Compound & Case & Functional & Remark & Mean initial-state O 1s binding-energy shift (relative to the same atoms without the defect) [eV] \\
\hline
InGaZnO4 (amorphous) & 10 O atoms (those within 4 Å of the defect) at interstitial H (charge -1; as H on metal; nearest metals In at 1.9 Å, Zn at 2.1 Å, Ga at 2.1 Å, Zn at 2.3 Å and In at 3.1 Å) & r2SCAN & not checked against measurements; a learned potential made the glass; usually not the lowest form at this charge; without the cell's charged background, about 0.2 eV higher per unit of positive charge & -0.17 \\